Computed values

r²SCAN predicts that Mn3RuPt12 in P4/mmm has a states at the Fermi level per eV per atom of its element (Mn 3d) of 0.16, a states at the Fermi level per eV per atom of its element (Ru 4d) of 0.98 and a states at the Fermi level per eV per atom of its element (Pt 5d) of 0.74.
r2SCAN+rVV10 predicts that Ba4AlAs4 in P4_2/nmc has a states at the Fermi level per eV per atom of its element (Ba 5d) of 0.28, a states at the Fermi level per eV per atom of its element (Al 3p) of 0.009, a states at the Fermi level per eV per atom of its element (As 4s) of 0.008 and a states at the Fermi level per eV per atom of its element (As 4p) of 1.65.
r²SCAN gives MnHf4S8 in R-3m a states at the Fermi level per eV per atom of its element (Mn 3d) of 0.20, a states at the Fermi level per eV per atom of its element (Hf 5d) of 0.63 and a states at the Fermi level per eV per atom of its element (S 3p) of 0.077.
r²SCAN gives WRu2Ir in Amm2 a states at the Fermi level per eV per atom of its element (W 5d) of 0.31, a states at the Fermi level per eV per atom of its element (Ru 4d) of 0.75 and a states at the Fermi level per eV per atom of its element (Ir 5d) of 0.43.
r²SCAN predicts that Li3PrBi2 in P-3m1 has a states at the Fermi level per eV per atom of its element (Pr 5d) of 0.10, a states at the Fermi level per eV per atom of its element (Bi 6s) of 0.00 and a states at the Fermi level per eV per atom of its element (Bi 6p) of 0.020.
r²SCAN gives Ba3Ag2In4 in C2/m a states at the Fermi level per eV per atom of its element (Ba 5d) of 0.60, a states at the Fermi level per eV per atom of its element (Ag 4d) of 0.047, a states at the Fermi level per eV per atom of its element (In 5s) of 0.035 and a states at the Fermi level per eV per atom of its element (In 5p) of 0.91.
r2SCAN+rVV10 gives Sr2AuP2 in C2/m a states at the Fermi level per eV per atom of its element (Sr 4d) of 0.054, a states at the Fermi level per eV per atom of its element (Au 5d) of 0.008 and a states at the Fermi level per eV per atom of its element (P 3p) of 0.021.
r²SCAN predicts that Zr4Ir2N in Fd-3m has a states at the Fermi level per eV per atom of its element (Zr 4d) of 0.78, a states at the Fermi level per eV per atom of its element (Ir 5d) of 0.55 and a states at the Fermi level per eV per atom of its element (N 2p) of 0.065.
r²SCAN predicts that Sc2Co5SnSi2 in P4/mbm has a states at the Fermi level per eV per atom of its element (Sc 3d) of 0.36, a states at the Fermi level per eV per atom of its element (Co 3d) of 0.28, a states at the Fermi level per eV per atom of its element (Sn 5s) of 0.025, a states at the Fermi level per eV per atom of its element (Sn 5p) of 0.10 and a states at the Fermi level per eV per atom of its element (Si 3p) of 0.15.
r²SCAN predicts that Y2NiAg3 in Pmm2 has a states at the Fermi level per eV per atom of its element (Y 4d) of 1.11, a states at the Fermi level per eV per atom of its element (Ni 3d) of 0.49 and a states at the Fermi level per eV per atom of its element (Ag 4d) of 0.047.
r²SCAN gives Ni2IrPdSi2 in P4mm a states at the Fermi level per eV per atom of its element (Ni 3d) of 0.43, a states at the Fermi level per eV per atom of its element (Ir 5d) of 0.47, a states at the Fermi level per eV per atom of its element (Pd 4d) of 0.10 and a states at the Fermi level per eV per atom of its element (Si 3p) of 0.19.
r2SCAN+rVV10 predicts that La4SiAsTe2 in P2/m has a states at the Fermi level per eV per atom of its element (La 5d) of 0.46, a states at the Fermi level per eV per atom of its element (La 4f) of 0.057, a states at the Fermi level per eV per atom of its element (Si 3p) of 0.11, a states at the Fermi level per eV per atom of its element (As 4s) of 0.001, a states at the Fermi level per eV per atom of its element (As 4p) of 0.048 and a states at the Fermi level per eV per atom of its element (Te 5s) of 0.001.
r²SCAN gives La12MgNi5 in Immm a states at the Fermi level per eV per atom of its element (La 5d) of 0.94, a states at the Fermi level per eV per atom of its element (La 4f) of 0.094 and a states at the Fermi level per eV per atom of its element (Ni 3d) of 0.23.
r²SCAN predicts that ScTiAl6 in P4/mmm has a states at the Fermi level per eV per atom of its element (Sc 3d) of 0.43, a states at the Fermi level per eV per atom of its element (Ti 3d) of 0.98 and a states at the Fermi level per eV per atom of its element (Al 3p) of 0.14.
r²SCAN gives YZnSi in P63/mmc a states at the Fermi level per eV per atom of its element (Y 4d) of 0.86, a states at the Fermi level per eV per atom of its element (Zn 3d) of 0.016 and a states at the Fermi level per eV per atom of its element (Si 3p) of 0.12.
r²SCAN predicts that ordered W0.2Mo0.8 in C2/m has a states at the Fermi level per eV per atom of its element (W 5d) of 0.38 and a states at the Fermi level per eV per atom of its element (Mo 4d) of 0.47.